Calculated properties

We ran DFT-r2SCAN on rhombohedral AlGaSb<sub>2</sub> in R3m, rhombohedral and found that its cell volume per atom is 29.2 Å³ per atom. We ran DFT-PBEsol on Nb2W2C3 in R3m and found that its cell volume per atom is 11.6 Å³ per atom. We ran mBEEF on cubic Cs<sub>3</sub>TeO<sub>4</sub>H in P-43m, cubic and found that its cell volume per atom is 28.2 Å³ per atom. We ran optPBE-vdW on triclinic Ag<sub>3</sub>SbS<sub>2</sub>TeSe in P1, triclinic and found that its cell volume per atom is 27.4 Å³ per atom.